Within DFT-LDA, a nanosheet of SnHf$_2$S$_6$ in P$\bar{3}$1m (number of layers: 3) is found to have an ionization potential (IP) of 6.74 eV. A nanosheet of Ga$_2$In$_2$S$_3$Se in Cm (1-layer-thick film) was studied in HSE06+D3 (remark: doubtful), where its ionization potential (IP) equals 6.74 eV. The (010) surface of WHfMn$_2$O$_8$ in Cmmm (slab thickness = 10.5 Å) was studied in HSEsol (remark: not the ground state), where its ionization potential (IP) equals 7.64 eV. Within HSE12s, the (100) surface of Li3ClI2 in Imm2 (8.6 Å film) is found to have an ionization potential (IP) of 7.28 eV. The (100) surface of KRbS in Pnma (slab thickness = 12.2 Å) was studied in HSE06 hybrid DFT, where its ionization potential (IP) equals 3.07 eV. The (100) surface of PdF$_4$ in Fdd2 (slab thickness = 6.9 Å) was studied in r2SCAN meta-GGA, where its ionization potential (IP) equals 9.01 eV. Within DFT-LDA, a sheet of InGa5Te3Se3 in Cm (1 layer) (remark: doubtful) is found to have an ionization potential (IP) of 5.32 eV. The (100) surface of CdK$_2$SbH in P2$_1$/m (slab thickness = 14.1 Å) was studied in r2SCAN meta-GGA, where its ionization potential (IP) equals 2.04 eV. Within r2SCAN meta-GGA, the (010) surface of La3ScO6 in Amm2 (9.3 Å film) is found to have an ionization potential (IP) of 4.77 eV. A sheet of MnPt3O8 in R-3m (1 layer) was studied in r2SCAN+rVV10 (remark: not the ground state), where its ionization potential (IP) equals 7.49 eV. Within HSE06 hybrid DFT, the (11-20) surface of MgCd3ZnTe5 in R3m (4.5 Å film) is found to have an ionization potential (IP) of 6.01 eV. Within SG4, the (10$\bar{1}$0) surface of AuCaSb in P6$_3$mc (slab thickness = 16.1 Å) is found to have an ionization potential (IP) of 3.83 eV.